Computed values

Within r²SCAN+rVV10 with HSE06 band edges, a tin-on-silver antisite in Ag₂SnTeSe₂ (Cmc2₁) (under the most favorable growth conditions for the defect) (remark: further charges may be stable) is found to have a formation energy (EF = Eg/2) of 0.52 eV.
Within r²SCAN with HSE06 band edges, lithium incorporated on the magnesium sublattice in Cu₂MgSiSe₂S₂ (Fmm2) (under the most favorable growth conditions for the defect) is found to have a formation energy (EF = Eg/2) of -0.42 eV.